Computed values

With DFT (PBEsol), we obtain for a 2D sheet of gallium selenide GaSe an electron affinity of 3.78 eV. With DFT-LDA, we obtain for Sn2NF4Br (space group Pmmm, no. 47) a density of states within about 0.2 eV of the Fermi level of 0.653 states/eV per atom. Calculations on HfZr2CN2 (space group P3m1) with LAK yield a density of states within about 0.2 eV of the Fermi level of 0.277 states/eV per atom. Calculations on K2NaMnF6 (space group I4/mmm) (-1.2% biaxial strain in the (001) plane) with DFT (PBE) yield a lattice constant a of 5.808 Å, a lattice constant c of 8.864 Å, a density of 3.001 g/cm³, a mean distance to the nearest neighbour of 2.172 Å, a shortest distance from Na to its first shell of neighbours of 2.228 Å and a longest distance from Na to its first shell of neighbours of 2.287 Å. In the lab, unstrained K2NaMnF6 (tetragonal distorted elpasolite, I4/mmm) shows a = 5.778, c = 8.577 Å. With BLYP, we obtain for BaPbZr2O6 (space group Amm2) an energy of formation of -3.11 eV/atom. With SevenNet-l3i5 (machine-learned potential), we obtain for the yttrium scandium indium nitride Y3Sc2InN6 (space group Cm, no. 8) a bulk modulus of 164 GPa. Calculations on RuIn3 (space group P42/mnm) (+3% uniaxial strain along [001], other dimensions held) with PET-OMAD-S (machine-learned potential) yield an energy relative to the unstrained cell of 7.156 meV/atom and a uniaxial stress, positive in tension of 3.378 GPa. Calculations on h-BN (space group P63/mmc) (at 1.5 GPa) with r2SCAN+rVV10 yield a calculated band gap of 3.94 eV. Experimentally, BN (hexagonal (α-BN), P63/mmc) at ambient pressure has a band gap of 6.0 eV (approximate).